Ga2BN3 in Imm2 (at 10 GPa) was studied in r2SCAN, where its directionally averaged hole effective mass (harmonic mean) equals 0.505 m0.
Cd$_{5}$SnS$_{5}$Se in Cm was studied in r2SCAN (remark: doubtful), where its directionally averaged hole effective mass (harmonic mean) equals 1.640 m0.
LiIn$_{2}$S$_{3}$I in Cm (at the lattice parameters of LiIn$_{2}$Se$_{3}$I) was studied in PBEsol (remark: doubtful), where its directionally averaged hole effective mass (harmonic mean) equals 1.095 m0.
MnTeO$_{3}$ in P2$_{1}$/c was studied in r2SCAN (remark: not the ground state; doubtful), where its directionally averaged hole effective mass (harmonic mean) equals 2.939 m0.
W$_{2}$Mo$_{2}$Se$_{3}$Te$_{5}$ in Cm (at 8 GPa) was studied in r2SCAN+rVV10, where its directionally averaged hole effective mass (harmonic mean) equals 1.016 m0.
RbZn$_{2}$Cl$_{5}$ in C2 was studied in SOGGA (remark: doubtful), where its directionally averaged hole effective mass (harmonic mean) equals 1.604 m0.
Within PBEsol, LaGaN$_{2}$ in P3$_{1}$21 is found to have a directionally averaged hole effective mass (harmonic mean) of 1.261 m0.
La$_{4}$Ti$_{3}$O$_{12}$ in R-3 (+5.4% [11-20]/[1-100] shear strain) was studied in PBEsol, where its directionally averaged hole effective mass (harmonic mean) equals 1.175 m0, its strain energy E$_{s}$ equals 10.06 meV per atom and its shear stress equals 4.960 GPa.
Na$_{2}$BaMnP$_{2}$O$_{8}$ in P-3m1 was studied in r2SCAN (remark: doubtful), where its directionally averaged hole effective mass (harmonic mean) equals 3.489 m0.
Within r2SCAN, Pb$_{2}$MgZnS$_{4}$ in Pm (at the lattice parameters of Pb$_{2}$MgZnSe$_{4}$) (remark: doubtful: a control may not isolate what it is meant to, or may not be quite as described) is found to have a directionally averaged hole effective mass (harmonic mean) of 1.335 m0.
HfZrN2O in I4mm was studied in MS-B86bl (remark: doubtful), where its directionally averaged hole effective mass (harmonic mean) equals 0.590 m0.
ordered SnSe$_{0.5}$Te$_{0.5}$ in Pmn2$_{1}$ (under uniaxial strain of +0.8% in the [100] direction) was studied in rev-vdW-DF2, where its directionally averaged hole effective mass (harmonic mean) equals 0.258 m0, its strain energy E$_{s}$ equals 0.231 meV per atom and its stress along the uniaxial loading direction (positive for tension) equals 0.327 GPa.
Within r2SCAN, ordered Mg$_{0.5}$Hg$_{0.5}$Te in Pmn2$_{1}$ (under uniaxial strain of +0.75% in the [010] direction) is found to have a directionally averaged hole effective mass (harmonic mean) of 0.441 m0, a strain energy E$_{s}$ of 0.225 meV per atom and a stress along the uniaxial loading direction (positive for tension) of 0.280 GPa.
ScIn3AlN5 in Imm2 was studied in mTASK, where its directionally averaged hole effective mass (harmonic mean) equals 0.713 m0.
Within LDA+U, Cd$_{2}$HfZrN$_{4}$ in P2/m (remark: doubtful) is found to have a directionally averaged hole effective mass (harmonic mean) of 0.591 m0.
SrYLuF8 in C2/c was studied in PBEsol (remark: doubtful), where its directionally averaged hole effective mass (harmonic mean) equals 4.925 m0.
C$_{4}$Si in R3m (under uniaxial strain of -1.2% in the [0001] direction) was studied in r2SCAN, where its directionally averaged hole effective mass (harmonic mean) equals 0.516 m0, its strain energy E$_{s}$ equals 3.036 meV per atom and its stress along the uniaxial loading direction (positive for tension) equals -10.56 GPa.
Within r2SCAN+D3(BJ)-ATM, C$_{8}$H$_{8}$OS$_{2}$ in P-1 (under biaxial strain of +1.5% in the (001) plane) is found to have a directionally averaged hole effective mass (harmonic mean) of 4.481 m0, a strain energy E$_{s}$ of 0.270 meV per atom and an average in-plane stress (tensile positive) of 0.330 GPa.
Al2SeS in P21/m (on the lattice of Ga2SeS) was studied in LDA, where its directionally averaged hole effective mass (harmonic mean) equals 0.439 m0.
FrK$_{2}$Ag$_{3}$Sb$_{2}$ in R-3m was studied in r2SCAN (remark: doubtful), where its directionally averaged hole effective mass (harmonic mean) equals 0.543 m0.
Within rVV10, C$_{6}$H$_{17}$SbN$_{2}$O$_{5}$ in P-1 (remark: doubtful) is found to have a directionally averaged hole effective mass (harmonic mean) of 8.594 m0.
Within LDA (VWN), Li$_{2}$PdBr$_{6}$ in R-3 is found to have a directionally averaged hole effective mass (harmonic mean) of 0.922 m0.
Within AM05, Li$_{3}$PO$_{4}$ in I-42m (remark: doubtful) is found to have a directionally averaged hole effective mass (harmonic mean) of 5.686 m0.
Within LAK, CdInGaGeN$_{4}$ in I-4 (under uniaxial strain of -1% in the [100] direction) is found to have a directionally averaged hole effective mass (harmonic mean) of 0.360 m0.